Computed values

one N2 molecule on free-standing monolayer h-BN with a ten-atom hole (two fused rings) whose 8 rim atoms each carry one H, the relaxed defect's two sides differ, and one is called the upper, in its physisorption well on the upper side by HSE06-D3(BJ) on r2SCAN+rVV10 geometries => theoretical zone-center energy gap in a periodic sheet of 94 atoms 5.34 eV